| crystal | case | functional | remark | result |
|---|---|---|---|---|
| amorphous Al2O3 with 7.2 OH per nm² | reaction [C6H6N]* + Ru(tmm)(CO)3 → [C6H6N]Ru(tmm)(CO)2* + CO (Ru(tmm)(CO)3 = tricarbonyl(trimethylenemethane)ruthenium) at a full inhibitor layer of aniline (bound by aniline + OH* → C6H6N* + H2O; 4.5 per nm²), less one molecule per cell,, 1.11 nm² cell, gas at 10 Pa | transition-state theory on ωB97M-V//r2SCAN+rVV10 | not checked against measurements; an unconfirmed saddle; one patch of a glass that a learned potential made; the slab has a lower form; with estimated vibrations | kB T² d ln k/dT for the reaction from the adsorbed state at 250 °C 1.51 eV; log10 of the surface reaction rate constant relative to the adsorbed state, k in s⁻¹, T = 250 °C -2.6; log10 kr (reverse reaction, kr in s⁻¹) at 250 °C 7.6; log10 of the reactive sticking probability at 250 °C -15.9 |
| bare Cu(111) | reaction Hf(NMe2)4 → C8H23HfN4* + H* (by C-H scission; Hf(NMe2)4 = tetrakis(dimethylamido)hafnium) at a full inhibitor layer of pyrrole (bound by pyrrole → C4H4N* + ½ H2; 4.0 per nm²), less one molecule per cell,, 1.48 nm² cell, gas at 10 Pa | transition-state theory on optB88-vdW//r2SCAN+rVV10 | not checked against measurements; with estimated vibrations | kB T² d ln k/dT for the reaction from the adsorbed state at 250 °C 0.85 eV; log10 of the surface reaction rate constant relative to the adsorbed state, k in s⁻¹, T = 250 °C 4.9; log10 kr (reverse reaction, kr in s⁻¹) at 250 °C 9.4; log10 of the reactive sticking probability at 250 °C -5.3 |
| amorphous SiO2 with 4.1 OH per nm² | reaction OctPO3H2 → C8H18O3P* + H* (by O-H scission, opening one of the surface's Si-O bonds; OctPO3H2 = octylphosphonic acid), 2.90 nm² cell, gas at 10 Pa | transition-state theory on r2SCAN+rVV10 | this method missed its lab check on sticking probabilities; a lower path may exist; one patch of a glass that a learned potential made; the slab has a lower form | kB T² d ln k/dT for the reaction from the adsorbed state at 250 °C 0.58 eV; log10 of the prefactor of the reaction from the adsorbed state in s⁻¹ at 250 °C 12.0; log10 of the surface reaction rate constant relative to the adsorbed state, k in s⁻¹, T = 250 °C 6.4; log10 kr (reverse reaction, kr in s⁻¹) at 250 °C 5.4; log10 of the forward rate per site in s⁻¹ at 250 °C, ignoring the reverse reaction 4.2 |
| a-Si3N4 with an areal density of 4.3 per nm² for NH2 and 4.3 per nm² for NH | reaction [C4H7O2]* + Hf(NMe2)4 → NMe2* + [C4H7O2]Hf(NMe2)3 (Hf(NMe2)4 = tetrakis(dimethylamido)hafnium) at a full inhibitor layer of butanoic acid (bound by nPrCOOH + NH2* → C4H7O2* + NH3; 4.3 per nm²), 1.16 nm² periodic slab, gas held at 10 Pa | transition-state theory on optB88-vdW//r2SCAN+rVV10 | not checked against measurements; from a constrained structure, not a true saddle; its edge-sharing tetrahedra may be unusually reactive; one patch of a glass that a learned potential made; the slab has a lower form; with estimated vibrations | kB T² d ln k/dT for the reaction from the adsorbed state at 250 °C 4.92 eV; log10 of the surface reaction rate constant relative to the adsorbed state, k in s⁻¹, T = 250 °C -38.8; log10 of the reactive sticking probability at 250 °C -49.1 |
| bare W(110) surface | reaction Ru(tmm)(CO)3 → C7H5O3Ru* + H* (by C-H scission; Ru(tmm)(CO)3 = tricarbonyl(trimethylenemethane)ruthenium) at a full inhibitor layer of ethanol (bound by EtOH → C2H5O* + ½ H2; 6.7 per nm²), less one molecule per cell,, 1.48 nm² periodic slab, gas held at 10 Pa | transition-state theory on rev-vdW-DF2//r2SCAN+rVV10 | not checked against measurements; other bonds change too; the inhibitors move aside, over an unknown barrier; the reference layer relaxed to a lower form; with estimated vibrations | kB T² d ln k/dT for the reaction from the adsorbed state at 250 °C 0.57 eV; log10 of the surface reaction rate constant relative to the adsorbed state, k in s⁻¹, T = 250 °C 4.8; log10 kr (reverse reaction, kr in s⁻¹) at 250 °C 9.9; log10 of the reactive sticking probability at 250 °C -11.6 |
| Cu2O(100) with 5.6 bridging OH per nm² (a model of copper's native oxide) | reaction O-H* + HfCl4 → O-HfCl3* + HCl at a full inhibitor layer of (dimethylamino)trimethylsilane (bound by SiMe3(NMe2) + H* → SiC3H9* + C2H7N; 2.8 per nm²), less one molecule per cell,, 1.43 nm² cell, gas at 10 Pa | transition-state theory on rev-vdW-DF2//r2SCAN+rVV10 | not checked against measurements; with estimated vibrations | kB T² d ln k/dT for the reaction from the adsorbed state at 250 °C 1.06 eV; log10 of the surface reaction rate constant relative to the adsorbed state, k in s⁻¹, T = 250 °C 2.9; log10 kr (reverse reaction, kr in s⁻¹) at 250 °C 11.1; log10 of the reactive sticking probability at 250 °C -2.3 |
| wurtzite CoO(0001) with 5.7 bridging OH per nm² (a model of native cobalt oxide) | reaction [C4H9S]* + MoCl5 → Cl* + [C4H9S]MoCl4 at a full inhibitor layer of butanethiol (bound by BuSH + OH* → C4H9S* + H2O; 5.7 per nm²), 1.40 nm² periodic slab, gas held at 10 Pa | transition-state theory on rev-vdW-DF2//r2SCAN+rVV10 | not checked against measurements; a higher saddle may lie on the way; from a constrained structure, not a true saddle; its electronic state is in doubt; this method nearly closes the oxide's gap; with estimated vibrations | kB T² d ln k/dT for the reaction from the adsorbed state at 400 °C 2.30 eV; log10 of the surface reaction rate constant relative to the adsorbed state, k in s⁻¹, T = 400 °C -4.8; log10 of the reactive sticking probability at 400 °C -17.1 |
| bare Ru(0001) surface | reaction Ti(NMe2)4 → C8H23N4Ti* + H* (by C-H scission; Ti(NMe2)4 = tetrakis(dimethylamido)titanium) at a full inhibitor layer of butanethiol (bound by BuSH → C4H9S* + ½ H2; 5.7 per nm²), 1.57 nm² periodic slab, gas held at 10 Pa | transition-state theory on optB88-vdW//r2SCAN+rVV10 | not checked against measurements; a surface atom is drawn up, over an unknown barrier; from a constrained structure, not a true saddle; with estimated vibrations | kB T² d ln k/dT for the reaction from the adsorbed state at 250 °C 4.84 eV; log10 of the surface reaction rate constant relative to the adsorbed state, k in s⁻¹, T = 250 °C -38.5; log10 of the reactive sticking probability at 250 °C -50.6 |
| amorphous HfO2 surface bearing 6.7 OH groups per nm² | reaction O-H* + MoCl5 → O-MoCl4* + HCl at a full inhibitor layer of butylphosphonic acid (bound by BuPO3H2 + OH* → PC4H10O3* + H2O; 3.3 per nm²), less one molecule per cell,, 1.19 nm² periodic slab, gas held at 10 Pa | transition-state theory on optB88-vdW//r2SCAN+rVV10 | not checked against measurements; from a constrained structure, not a true saddle; one patch of a glass that a learned potential made; with estimated vibrations | kB T² d ln k/dT for the reaction from the adsorbed state at 400 °C 0.57 eV; log10 of the surface reaction rate constant relative to the adsorbed state, k in s⁻¹, T = 400 °C 8.9; log10 of the reactive sticking probability at 400 °C -0.1 |
| bare TiN(100) slab | reaction [C6H6N]* + Ru(EtCp)2 → EtCp* + [C6H6N]Ru(EtCp)* (Ru(EtCp)2 = bis(ethylcyclopentadienyl)ruthenium) at a full inhibitor layer of aniline (bound by aniline → C6H6N* + ½ H2; 4.5 per nm²), less one molecule per cell,, 1.78 nm² periodic slab, gas held at 10 Pa | transition-state theory on rev-vdW-DF2//r2SCAN+rVV10 | not checked against measurements; a lower path may exist; from a constrained structure, not a true saddle; its electronic state is in doubt; with estimated vibrations | kB T² d ln k/dT for the reaction from the adsorbed state at 250 °C 5.07 eV; log10 of the surface reaction rate constant relative to the adsorbed state, k in s⁻¹, T = 250 °C -35.4 |
| amorphous TiO2 surface bearing 4.1 OH groups per nm² | reaction O-H* + Ru(tmm)(CO)3 → O-Ru(CO)3(tmm·H)* (Ru(tmm)(CO)3 = tricarbonyl(trimethylenemethane)ruthenium) at a full inhibitor layer of aniline (bound by aniline + OH* → C6H6N* + H2O; 2.7 per nm²), less one molecule per cell,, 1.46 nm² periodic slab, gas held at 10 Pa | transition-state theory on r2SCAN+rVV10 | not checked against measurements; an unconfirmed saddle; one patch of a glass that a learned potential made; with estimated vibrations | kB T² d ln k/dT for the reaction from the adsorbed state at 250 °C 1.01 eV; log10 of the prefactor of the reaction from the adsorbed state in s⁻¹ at 250 °C 12.8; log10 of the surface reaction rate constant relative to the adsorbed state, k in s⁻¹, T = 250 °C 3.1; log10 kr (reverse reaction, kr in s⁻¹) at 250 °C 2.4; log10 of the forward rate per site in s⁻¹ at 250 °C, ignoring the reverse reaction -3.9 |
| hydroxylated monoclinic ZrO2(-111), with 4.5 bridging OH per nm² | reaction O-H* + MoO2Cl2 → O-MoO2Cl* + HCl at a full inhibitor layer of butylphosphonic acid (bound by BuPO3H2 + OH* → PC4H10O3* + H2O; 4.5 per nm²), less one molecule per cell,, 1.33 nm² cell, gas at 10 Pa | transition-state theory on HSE06-D3(BJ)//r2SCAN+rVV10 | not checked against measurements; from a constrained structure, not a true saddle; the reference layer relaxed to a lower form; with estimated vibrations | kB T² d ln k/dT for the reaction from the adsorbed state at 400 °C 1.25 eV; log10 of the surface reaction rate constant relative to the adsorbed state, k in s⁻¹, T = 400 °C 3.9; log10 of the reactive sticking probability at 400 °C -7.7 |
| Si0.5Ge0.5(100)-p(2×2) (bare surface, buckled dimers) | reaction SiH4 → SiH3* + H*, 1.22 nm² periodic slab, gas held at 10 Pa | transition-state theory on rev-vdW-DF2//r2SCAN+rVV10 | this method missed its lab check on sticking probabilities; a lower path may exist; one random arrangement of the alloy | kB T² d ln k/dT for the reaction from the adsorbed state at 250 °C 0.45 eV; log10 of the surface reaction rate constant relative to the adsorbed state, k in s⁻¹, T = 250 °C 7.8; log10 kr (reverse reaction, kr in s⁻¹) at 250 °C -3.8; log10 of the reactive sticking probability at 250 °C -4.6 |
| amorphous Ta2O5 surface bearing 4.7 OH groups per nm² | reaction C2H3O2* + H2 → AcOH + H* at a full inhibitor layer of acetic acid (bound by AcOH + OH* → C2H3O2* + H2O; 3.9 per nm²), 1.27 nm² periodic slab, gas held at 10 Pa | transition-state theory on rev-vdW-DF2//r2SCAN+rVV10 | r2SCAN+rVV10 missed its lab check on layers' densities and losses; one patch of a glass that a learned potential made; the reference surface relaxed to a lower form; the slab has a lower form | kB T² d ln k/dT for the reaction from the adsorbed state at 250 °C 0.86 eV; log10 of the surface reaction rate constant relative to the adsorbed state, k in s⁻¹, T = 250 °C 1.5; Arrhenius-form activation energy for release of the gaseous product from the surface at 250 °C 1.01 eV; log10[k_des(product) (s⁻¹)] at 250 °C 8.1; log10 of the reactive sticking probability at 250 °C -16.6 |
| Si(100)-(2×1), with one OH and one H on each dimer, and every OH on the same side of the row | reaction Mo(CO)6 → Mo(CO)5* + CO, 1.18 nm² cell, gas at 10 Pa | transition-state theory on ωB97M-V//r2SCAN+rVV10 | r2SCAN+rVV10 missed its lab check on sticking probabilities | kB T² d ln k/dT for the reaction from the adsorbed state at 250 °C 1.40 eV; log10 of the surface reaction rate constant relative to the adsorbed state, k in s⁻¹, T = 250 °C -0.7; log10 kr (reverse reaction, kr in s⁻¹) at 250 °C 7.3; log10 of the reactive sticking probability at 250 °C -13.1 |